crystal & space group & case & functional & remark & surface formation energy [J/m^2] & experimental value \\
\hline
rock-salt NZr(001) surface & - & film 13.8 angstroms in thickness & DFT-PBEsol & doubtful: it includes the strain energy of another functional's geometry & 1.60 & - \\
AlMoTi$_2$(110) surface & Fm$\bar{3}$m, cubic & film 4.4 angstroms in thickness & DFT-PBEsol & - & 2.30 & - \\
AsLiMn(100) surface & P4/nmm, tetragonal & film 9.6 angstroms in thickness & PET-OMat-S (machine-learned potential) & not the ground state & 0.71 & - \\
InScN2 & Pna21 & (010) surface, 3.5 Å film & DFT-PBEsol & - & 1.41 & - \\
wurtzite BP(11$\bar{2}$0) surface & - & film 14.4 angstroms in thickness & PBE+D4 & - & 2.12 & - \\
GeO$_4$Si(100) surface & P$\bar{4}$2$_1$m, tetragonal & film 6.5 angstroms in thickness & DFT-PBEsol & - & 1.16 & - \\
C$_2$Ge$_5$Si(11$\bar{2}$0) surface & P3m1, trigonal & film 9.0 angstroms in thickness & PET-OMAD-S (machine-learned potential) & - & 0.70 & - \\
Sb$_2$Ti(101) surface & I4/mcm, tetragonal & film 6.5 angstroms in thickness & PET-OMAD-S (machine-learned potential) & - & 1.00 & - \\
Al$_2$GeLu$_2$Si(100) surface & Imm2, orthorhombic & film 4.0 angstroms in thickness & DFT-PBEsol & - & 1.22 & - \\
Al$_2$NiRu(110) surface & P4/mmm, tetragonal & film 8.4 angstroms in thickness & MACE-MPA-0 (machine-learned potential) & - & 1.95 & - \\
hexagonal close-packed Ti(0001) surface & - & film 4.6 angstroms in thickness & MEAM (force field) & - & 2.14 & Ti (P63/mmc): mean surface energy = 1.7 J/m² \\
As$_2$Ga$_2$InSb(11$\bar{2}$0) surface & P3m1, trigonal & film 6.4 angstroms in thickness & MACE-MPA-0 (machine-learned potential) & - & 0.45 & - \\
C54 TiGe2 & Fddd & (001) surface, 8.7 Å film & optB88-vdW & doubtful: it includes the strain energy of another functional's geometry & 1.56 & - \\
AuFeTe$_2$(10$\bar{1}$0) surface & P$\bar{3}$m1, trigonal & film 14.3 angstroms in thickness & PET-OMat-S (machine-learned potential) & - & 0.26 & - \\
Ni2GeSi & P21 & (100) surface, 9.2 Å film & DFT-PBEsol & - & 0.77 & - \\
O$_2$Sn(100) surface & P4$_2$/nmc, tetragonal & film 7.2 angstroms in thickness & DFT-r2SCAN & doubtful: it includes the strain energy of another functional's geometry & 1.19 & - \\
MoSiSn(0001) surface & P3$_2$12, trigonal & film 7.0 angstroms in thickness & DFT-PBEsol & - & 1.50 & - \\
AuIn(110) surface & P4/mmm, tetragonal & film 13.4 angstroms in thickness & revPBE & doubtful: it includes the strain energy of another functional's geometry & 0.20 & - \\
nantokite (ClCu) & - & (110) surface, film 16.9 angstroms in thickness & PET-OMat-S (machine-learned potential) & - & -0.21 & - \\
Si$_4$TaW(010) surface & Cmmm, orthorhombic & film 15.9 angstroms in thickness & PW91 & doubtful: it includes the strain energy of another functional's geometry & 2.14 & - \\
AuSb$_2$Sn$_2$(100) surface & Aea2, orthorhombic & film 13.1 angstroms in thickness & PBE+D3(BJ) & doubtful: it includes the strain energy of another functional's geometry & 0.48 & - \\
face-centered cubic Pd(001) surface & - & film 5.9 angstroms in thickness & revPBE & doubtful: it includes the strain energy of another functional's geometry & 1.36 & Pd (fcc, Fm-3m): mean surface energy = 2.1 J/m² \\
zinc-blende CdS(110) surface & - & film 8.3 angstroms in thickness & DFT (LDA) & doubtful: it includes the strain energy of another functional's geometry & 0.52 & - \\
Ag$_2$Se(100) surface & Cmcm, orthorhombic & film 6.8 angstroms in thickness & RPBE & doubtful: it includes the strain energy of another functional's geometry & 0.21 & - \\